At the transition-state theory on HSE06-D3(BJ)//r2SCAN+rVV10 with a ωB97M-V cluster correction level, the etch step (*N)2(*NH)Si(OCH3) + HF(g) + H2O(g) → (*N)2SiF(OCH3)···*NH2 + H2O(g) (HF adding across the Si-N back bond (to *NH), with H2O as the proton's relay) on β-phase Si3N4 (0001) surface functionalized with NH2 at 6.0 groups/nm² and NH at 6.0 groups/nm² (1.50 nm² cell) (remark: r2SCAN+rVV10 missed its lab check on barriers; the products lie above the transition state; this method's largest rise lies between other states) shows a log₁₀ of the surface reaction rate constant k (s⁻¹) from the adsorbed state at 25 °C of -10.1, a log₁₀ of the surface reaction rate constant k (s⁻¹) from the adsorbed state at 250 °C of -0.4 and a log₁₀ of the surface reaction rate constant k (s⁻¹) from the adsorbed state at 600 °C of 4.8. According to transition-state theory on rev-vdW-DF2//r2SCAN+rVV10, the etch step *Re + *O → ReO(g) (the Re is an adatom, and takes O from the terrace) on Re(0001) with 1.0×10¹⁴ O/cm² on its terrace (1.05 nm² cell) (remark: not checked against measurements; the products lie above the transition state) has a log10 k for crossing the barrier at 25 °C (k in s⁻¹) of -12.3, a log10 k for crossing the barrier at 250 °C (k in s⁻¹) of -1.2 and a log10 k for crossing the barrier at 600 °C (k in s⁻¹) of 4.8. According to transition-state theory on rev-vdW-DF2//r2SCAN+rVV10, the reaction Ti(NMe2)3* → Ti(NMe2)2* + NMe2* (further dissociation; following Ti(NMe2)4 → Ti(NMe2)3* + NMe2*; the grafted Ti is bonded to one Ge of the surface) on Ge(100)-p(2×2) with tilted dimers and no adsorbates (1.28 nm² cell) (remark: not checked against measurements; the reference surface isn't in its lowest form) has a log10 k (k in s⁻¹) at 100 °C of -23.1, a log10 k (k in s⁻¹) at 200 °C of -15.5, a log10 k (k in s⁻¹) at 300 °C of -10.5 and a log10 k (k in s⁻¹) at 400 °C of -7.0. At the transition-state theory on rev-vdW-DF2//r2SCAN+rVV10 level, the etch step (*Ge)(*Si)(*SiH)GeF + HF(g) + H2O(g) → (*Si)(*SiH)GeF2 + *GeH + H2O(g) (HF breaking the Ge-Ge back bond, with H2O as the proton's relay) on Si0.5Ge0.5(100)-2×1 with one H saturating the dangling bond of each dimer atom (at the Ge that starts bonded to F at 1.77, Si at 2.40, Si at 2.47 and Ge at 2.44 Å, whose 2.44 Å bond breaks, 1.22 nm² cell) (remark: r2SCAN+rVV10 missed its lab check on barriers; one random arrangement of the alloy) shows a log₁₀ of the surface reaction rate constant k (s⁻¹) from the adsorbed state at 25 °C of -11.7, a log₁₀ of the surface reaction rate constant k (s⁻¹) from the adsorbed state at 250 °C of -1.9 and a log₁₀ of the surface reaction rate constant k (s⁻¹) from the adsorbed state at 600 °C of 3.4. At the transition-state theory on r2SCAN+rVV10 level, the ligand transfer O* + Hacnac → O-H* + acnac* (acnac = 4-iminopent-2-en-2-olate), which hands acnac to a top Al atom (originally bonded to 3 O) on clean amorphous Al2O3 surface (1.11 nm² cell) (remark: not checked against measurements; one patch of a glass that a learned potential made) shows a log10 k (k in s⁻¹) at 150 °C, starting from the adsorbed state of 12.0. At the transition-state theory on r2SCAN+rVV10 level, the reaction AlMe3 → AlMe2* + Me* (dissociative adsorption) on bare Al(111) (1.10 nm² cell) (remark: this method missed its lab check on barriers) shows a log10 k (s⁻¹) for barrier crossing from the adsorbed state, 400 °C of 10.7. At the transition-state theory on HSE06-D3(BJ)//r2SCAN+rVV10 level, the etch step (*O)2SiF2 + F(g) → (*O)SiF3 + *O• (F• breaking the Si-O back bond, from the Si side; once the site has reacted with 1 HF) on α-cristobalite SiO2(101) with 4.9 F atoms per nm² (1.63 nm² cell) (remark: this method missed its lab check on barriers; a barrierless path may exist; semilocal DFT tends to lower or remove radicals' barriers) shows a log10 k (k in s⁻¹) at 25 °C, starting from the adsorbed state of 10.1. At the transition-state theory on r2SCAN+rVV10 level, the reaction O-Zr(C5H5)(NMe2)2* + H2O → O-Zr(C5H5)(NMe2)(OH)* + HNMe2 (co-reactant's ligand exchange; following O-H* + ZrCp(NMe2)3 → O-Zr(C5H5)(NMe2)2* + HNMe2; the grafted Zr is bonded to two O of the surface) on amorphous InGaZnO4 with 6.9 OH per nm² (1.16 nm² cell) (remark: this method missed its lab check on barriers; a higher saddle may lie on the way; a lower path may exist; one patch of a glass that a learned potential made; the products lie above the transition state; the saddle may be that of another motion) shows a log10 k (s⁻¹) for barrier crossing from the adsorbed state, 400 °C of 7.3.